Computed values

crystal	case	method	remark	result
amorphous Ga-Zn-O with Ga:Zn = 1:1	14 O atoms (those within 4 Å of the defect) at an O vacancy holding one H (charge +1; as H on metal; the missing O was bonded to 2 Ga and 1 Zn; nearest metals Ga at 1.6 Å, Ga at 2.0 Å, Zn at 2.5 Å, Zn at 3.1 Å and Zn at 3.3 Å)	r²SCAN	not checked against measurements; a learned potential made the glass; without the cell's charged background, about 0.2 eV higher per unit of positive charge	mean initial-state O 1s binding-energy shift (relative to the same atoms without the defect) 0.28 eV
Ta_Si at the CoSi$_{2}$(111) (Si-terminated)/TaN(0001) (WC-type, N-terminated) coincidence interface	1 solute per 0.86 nm², 7:12 surface unit cell match, twist angle 10.9°, TaN strain -2.2% and -2.2%	r²SCAN	not checked against measurements; an idealized interface, with no sites tried inside the TaN; a lower structure may exist; the clean interface may be only metastable	segregation energy from a substitutional site in bulk CoSi2 (negative if bound) (most stable site) -1.70 eV
the gas-phase oxidative addition RhCp + HF → RhHCpF	-	transition-state theory with Eckart tunneling on ωB97M-V//ωB97X-D3(BJ)	this method missed its lab check on rates; needs a change of spin, so may be far slower; may be far slower at low pressure	log10 of the rate constant in cm³ molecule⁻¹ s⁻¹ (100 °C, singlet path, high-pressure limit) -17.3; log10 of the rate constant in cm³ molecule⁻¹ s⁻¹ (200 °C, singlet path, high-pressure limit) -16.3; log10 of the rate constant in cm³ molecule⁻¹ s⁻¹ (300 °C, singlet path, high-pressure limit) -15.7; log10 of the rate constant in cm³ molecule⁻¹ s⁻¹ (400 °C, singlet path, high-pressure limit) -15.2
gaseous GeMeF	name: fluoro(methyl)germanium	binary-encounter-Bethe (BEB) theory on G0W0 levels//ωB97X-D3(BJ)	this method missed its lab check	peak total electron-impact ionization cross section 7.67 Å²